Calculated properties

1. SiO2 (100) surface (I41/amd), 3.5 Å thick film: HSE06@PBE electron affinity χ 2.52 eV; vs expt.: SiO2 (phase not stated): electron affinity 0.9 eV
2. AgPb4O4Cl (P4/n), free-standing 2D crystal, 1L nanosheet: optB88-vdW theoretical minimum direct band gap 2.847 eV